* SrAg2SiS4 in I222: r2SCAN+rVV10 net spin moment 0.00 μ_B/atom
* ThCu2SrS4 in C2/m, #12: DFT (r2SCAN) net spin moment 0.00 μ_B/atom
* Ta8CsSi2Te8 in C222, #21: DFT (r2SCAN) calculated density 8.11 g/cm^3, crystal binding energy relative to isolated atoms 5.51 eV per atom, density of states at the Fermi level 0.131 per eV per atom
* TiMoTe in I4/mmm: DFT (r2SCAN) incompressibility 106 GPa
* Ga3NiYCa in I-4m2, #119: DFT-PBEsol modulus of rigidity (G) 34 GPa, elastic modulus 89 GPa
* Al2ZnPt2Si in I-42d, #122: DFT-PBEsol incompressibility 146 GPa
* TaSrCs2O3F3 in R3m, #160: DFT (r2SCAN) modulus of rigidity (G) 35 GPa, elastic modulus 90 GPa
* Al2OsY(010) in Cmcm, #63: RPBE RPBE-calculated nitrogen adsorption energy ΔE_N* -0.83 eV
* ZrTe4(110) in P4/mcc, #124: r2SCAN+rVV10 E_surf 0.28 J/m²
* BiBaCsTeO6 in F-43m, #216: DFT (r2SCAN) heat of formation -1.75 eV per atom
* Al2AuLi(210) in Fm-3m, #225: DFT (r2SCAN) E_surf 0.59 J/m²
* Pb2Sc4N3 in P-3m1: DFT (r2SCAN) net spin moment 0.05 μ_B/atom
* LiSi6N4 in Cc, #9: DFT (r2SCAN) heat of formation -0.86 eV per atom
* Zr2TlCSe2 in P-3m1, #164: DFT (r2SCAN) calculated bandgap energy 0.00 eV
* Cu2CdGeSeS3 in Cm: DFT (r2SCAN) heat of formation -0.49 eV per atom
* Bi2O2Se in I4/mmm, #139: DFT (r2SCAN) incompressibility 87 GPa